Ir2Pt3V3 (space group Immm, no. 71) by r2SCAN meta-GGA -> modulus of rigidity 136 GPa, Young's modulus E 345 GPa, Poisson's coefficient ν 0.27, D_calc 16.3 g/cm3, bulk modulus under hydrostatic loading 248 GPa, AU 0.53
Ca4PbPo5 (space group I4/mmm, no. 139) by r2SCAN+rVV10 -> Pb 6s PDOS per atom integrated over occupied states 1.9, occupied Pb 6s band center relative to the valence band maximum -7.60 eV, Pb 6p PDOS per atom integrated over occupied states 1.9, occupied Pb 6p band center relative to the valence band maximum -2.97 eV, Po 6p PDOS per atom integrated over occupied states 5.2, occupied Po 6p band center relative to the valence band maximum -1.77 eV
Bi2S4Sn3Te2 (space group R-3m, no. 166) by r2SCAN+rVV10 -> Pugh ratio (K/G) 1.73, longitudinal sound velocity 3.33 km s⁻¹, speed of sound (transverse waves) 1.90 km s⁻¹, mean sound velocity vm 2.11 km s⁻¹, T_Debye 208 K, amorphous limit of the lattice thermal conductivity 0.43 W/m-K
SmCo4B4 (space group P42/n) by r2SCAN meta-GGA -> elastic tensor component C16 25.6 GPa
Fr4NaHg3F12 (space group Im-3m) by r2SCAN meta-GGA -> m(Hg) 0.11 μB
Y4PtIn (space group F-43m) by r2SCAN meta-GGA -> dip position in the reflection spectrum 640 nm, dip reflectance 48 %
Br8KPuSr2 (space group P2/m, no. 10) by r2SCAN+U -> energy above the convex hull 44 meV atom⁻¹, D_calc 3.95 g/cm3
MgPd4 (space group I4/m) by r2SCAN meta-GGA -> density of states at the Fermi level 0.99 per eV per atom